Computed values

According to DFT (PBEsol), the (001) surface of VNb₂Si₆ [C222, No. 21] (19.5 Å film) has an average nearest-neighbor distance of 2.518 angstrom, a distance between the top and bottom atomic planes of the slab of 17.27 angstrom and a smallest interatomic separation of 2.487 angstrom. According to DFT (PBEsol), a (110) film of KHg2 (about 9 Å thick, with Au for the outermost Hg) has a WF of 3.17 eV. According to DFT-LDA, SnCuO₂ [P4mm, No. 99] has a ΔHf of -0.92 eV atom⁻¹. At the MACE-MPA-0 (machine-learned potential) level, In₃NP₂ [Pm, No. 6] shows a ΔHf of -0.05 eV atom⁻¹.